* YRe2SiC [Cmcm], +1% biaxial strain in the (001) plane: GGA-PBE longest Re–X distance (X = first-shell neighbor) 1.950 angstrom, lattice strain Δd/d0 of the (001) planes -0.976 %
* H2SeO3 [P1, no. 1], at 6 GPa: rev-vdW-DF2 volume per atom 9.0 Å3/atom
* Zn2HfSnN4 [Pc], at 8 GPa: PET-OMat-S (machine-learned potential) volume per atom 13.1 Å3/atom
* Pt3CoGeSi3 [Pm, no. 6], -1% biaxial strain in the (010) plane: SevenNet-0 (machine-learned potential) strain-induced change in total energy 0.932 meV per atom, half-trace of the in-plane stress tensor (compression negative) -1.049 GPa
* KNbO3 [Pm-3m], +0.75% shear strain between [001] and [110]: GW (G0W0@PBE) calculated lowest direct band-gap energy E_dir 3.166 eV
* Ba2ZnMoO6 [Fm-3m], at 4 GPa: GGA-PBEsol volume per atom 12.7 Å3/atom
* ordered W0.75Mo0.25SSe [Pm, no. 6], +1.5% uniaxial strain along [010]: PBE+D3(BJ) electron effective mass m* 0.67 m_0
* perovskite CdVO3 [Pnma]: DFT-LDA (remark: doubtful) heat of formation -2.08 eV/atom
* TiGe3O8 [C2/m, no. 12], -1% biaxial strain in the (010) plane: GGA-PBE hole eff. mass (directional harmonic avg.) 1.405 m_0
* CoFe [Pm-3m]: GGA-PBEsol (remark: doubtful: the cells may differ in a second way, such as a distortion that only some of them made, so their differences needn't come from the stated change) N(E) within ~0.4 eV of EF 0.751 states/eV per atom, degree of spin polarisation around EF -56.45 %, maximum local spin moment 2.668 Bohr magnetons, relative energy E_rel (reference: R-3m ordering) -106.2 meV per atom [observed: ordered moment 2.9 μB (for Fe)]
* Ti2SnBa3O9 [P4/mmm, no. 123]: GGA-PBE a-axis length 4.084 angstrom, c-axis lattice parameter 12.21 angstrom, theoretical density 6.283 g/cm³, average nearest-neighbor distance ⟨dNN⟩ 2.184 angstrom, smallest first-neighbour distance of titanium 1.978 angstrom, longest Ti–X distance (X = first-shell neighbor) 2.042 angstrom
* GaSn [Imm2], -1% biaxial strain in the (001) plane: GGA-PBE longest Ga–X distance (X = first-shell neighbor) 3.227 angstrom, lattice strain Δd/d0 of the (001) planes 0.709 %
* Nb2VGeSi5 [I4mm, no. 107]: r²SCAN N(E) within ~0.2 eV of EF 0.327 states/eV per atom
* GaAlO3 [R-3, no. 148], +3% biaxial strain in the (0001) plane, other dimensions held: PET-OMat-S (machine-learned potential) strain-induced change in total energy 27.14 meV per atom, half-trace of the in-plane stress tensor (compression negative) 14.39 GPa
* NiSbS (nickel antimonide sulfide) [P213, no. 198], +0.8% biaxial strain in the (001) plane: GGA-PBEsol theoretical density 6.944 g/cm³, average nearest-neighbor distance ⟨dNN⟩ 2.396 angstrom, smallest first-neighbour distance of sulfur 2.326 angstrom, longest S–X distance (X = first-shell neighbor) 2.560 angstrom, lattice strain Δd/d0 of the (001) planes -0.536 % [observed: unstrained NiSbS (ullmannite, P213): density 6.65 g/cm³]
* Co3DyO6 [Cmmm, no. 65]: PBE+U a-axis length 6.842 angstrom, unit cell dimension b 9.854 angstrom, c-axis lattice parameter 3.321 angstrom
* ordered Hf0.5Zr0.5O2 [Pc, no. 7], +0.75% biaxial strain in the (010) plane: GGA-PBE a-axis length 5.114 angstrom, unit cell dimension b 5.268 angstrom, c-axis lattice parameter 5.143 angstrom, theoretical density 8.000 g/cm³, average nearest-neighbor distance ⟨dNN⟩ 2.078 angstrom, smallest first-neighbour distance of zirconium 2.058 angstrom
* MoW2O9 [Cmmm, no. 65], +1% biaxial strain in the (010) plane: GGA-PBE (remark: doubtful: the gap is so narrow that the bands may be inverted) hole eff. mass (directional harmonic avg.) 1.981 m_0
* Cr3NbC4 [Pmmm, no. 47]: GGA-PBEsol magnetization M 0.53 Bohr magnetons per atom
* B2 ZnEr [Pm-3m, no. 221]: GGA-PBEsol (remark: not the ground state) elastic constant C12 42.18 GPa, elastic constant C44 50.08 GPa, maximum local spin moment 2.435 Bohr magnetons, Poisson's ratio νH in the Hill approximation 0.242, polycrystalline longitudinal sound velocity 3.356 km s⁻¹, polycrystalline transverse sound velocity 1.957 km s⁻¹
* Zn2Ni5Fe3 [P4/mmm, no. 123]: GGA-PBE N(E) within ~0.2 eV of EF 0.601 states/eV per atom, degree of spin polarisation around EF -38.43 %, maximum local spin moment 2.685 Bohr magnetons
* IrRe3 [I4/mmm, no. 139], +2% biaxial strain in the (001) plane: GGA-PBEsol N(E) within ~0.2 eV of EF 0.807 states/eV per atom, mean carrier speed at the Fermi energy 5.387 10⁵ m/s, strain-induced change in total energy 23.10 meV per atom, half-trace of the in-plane stress tensor (compression negative) 12.04 GPa
* ordered Hg0.5Zn0.5S [P3m1, no. 156]: GGA-PBEsol elastic constant C33 124.1 GPa, elastic constant C44 19.75 GPa
* SnCaS3 [R3m, no. 160]: GGA-PBE electron effective mass m* 0.55 m_0